Simulation summary

## Ba2LaCu3O7 [Pmmm], -1% biaxial strain in the (001) plane
GGA-PBEsol results
remark: doubtful
E(ε) − E(0): 2.780 meV per atom
average in-plane stress (tensile positive): -2.919 GPa

## ZrSiC2 [R3m], +2.25% uniaxial strain along [0001]
r²SCAN results
E(ε) − E(0): 6.673 meV per atom
uniaxial tensile stress (negative in compression): 7.093 GPa

## Sb2Se [P4/nmm]
PBE+D3 results
average volume per atom: 27.5 A^3/atom

## CSi2 [P3m1]
r²SCAN results
mean density of states in a window of roughly ±0.2 eV centred on E_F: 0.167 states/eV per atom

## tetragonal PbGeO₂ [P4/nmm, No. 129]
LDA results
CBM effective mass: 0.31 mₑ

## hexagonal ZrC (zirconium carbide) [P6₃/mmc, No. 194]
PET-MAD-S 1.6 (machine-learned potential) results
bulk modulus: 195 GPa
measured: ZrC (cubic, Fm-3m): bulk modulus 223 GPa (polycrystal, 293 K)

## monoclinic calcium zirconium palladium phosphide CaZrPd₄P₄ [C2/m, No. 12], (100) in-plane biaxial strain of +0.5%
r²SCAN results
mean density of states in a window of roughly ±0.2 eV centred on E_F: 0.307 states/eV per atom
E(ε) − E(0): 0.346 meV per atom
average in-plane stress (tensile positive): 0.768 GPa

## orthorhombic In₂NSb [Pmn2₁, No. 31]
r²SCAN results
ΔE_f: 0.07 eV atom⁻¹

## trigonal TiSiC₂ [P3m1, No. 156], (112̄0) in-plane biaxial strain of -0.8%
GGA-PBEsol results
strain perpendicular to the (112̄0) plane: 0.653 %

## cubic WO₃ (tungsten trioxide) [Pm3̄m, No. 221], +3% uniaxial deformation along [111]
GW (G0W0@PBE) results
calculated bandgap energy: 0.83 eV
measured: unstrained WO3 (phase not stated): band gap 2.8 eV (orthorhombic)

## tetragonal SrCaGaTaO₆ [I4̄, No. 82], (001) in-plane biaxial strain of +2.4%
r²SCAN results
length of lattice vector a: 5.629 Å
unit cell dimension c: 7.784 Å
mass density: 6.388 g/cm3
average nearest-neighbor distance: 2.085 Å
shortest O–X distance (X in the first shell): 1.926 Å
longest O–neighbour distance in the first coordination sphere: 2.040 Å

## YAlS3 [R-3c]
GGA-PBEsol results
mass density: 3.709 g/cm3
average nearest-neighbor distance: 2.433 Å
length of lattice vector a: 6.630 Å
unit cell dimension c: 14.96 Å
mean distance between the sulfur site and the 2 closest atoms: 2.378 Å